Computed values

With AM05, we obtain for cadmium at the indium position (Cd_{In}) (site 1 of 2) in Al1 In1 N2 (Pmm2) (1 of 12 replaced) (remark: doubtful: it includes the strain energy of another functional's geometry) a substitution energy E_sub of 2.1 eV.